- InSb3 (Cmcm, orthorhombic): r²SCAN+rVV10 V/N 29 Å3/atom
- Rb2BrCl4 (P21/m, monoclinic): r²SCAN+rVV10 V/N 31 Å3/atom
- LaCeF6 (Amm2, orthorhombic): r²SCAN+U V/N 14 Å3/atom
- Ca3Ag3P (Cmcm, orthorhombic): DFT (r2SCAN) V/N 25 Å3/atom
- C11H14ClN3O (P21, monoclinic): r²SCAN+rVV10 V/N 9 Å3/atom
- Zr6NbAu5 (Cmmm, orthorhombic): DFT (r2SCAN) V/N 20 Å3/atom
- Ba2SrGa2O6 (I4/mmm): DFT (r2SCAN) V/N 15 Å3/atom
- K4RaCl6 (Cmcm, orthorhombic): r²SCAN+rVV10 V/N 31 Å3/atom
- NiFe3Cr2(PO4)6 (P1, triclinic): r²SCAN+U V/N 12 Å3/atom
- CsP (P212121, orthorhombic): r²SCAN+rVV10 V/N 34 Å3/atom
- Ba2NF (Fd-3m, cubic): DFT (r2SCAN) V/N 23 Å3/atom
- Pt3In2Ge (Cmcm, orthorhombic): DFT (r2SCAN) V/N 19 Å3/atom
- WCoPt6 (C2/m, monoclinic): DFT (r2SCAN) V/N 15 Å3/atom
- La2Sc3Rh2 (C2/m, monoclinic): DFT (r2SCAN) V/N 24 Å3/atom
- Cs3Al2P3 (P21/m, monoclinic): r²SCAN+rVV10 V/N 29 Å3/atom
- RaSnS3 (Pnma, orthorhombic): r²SCAN+rVV10 V/N 26 Å3/atom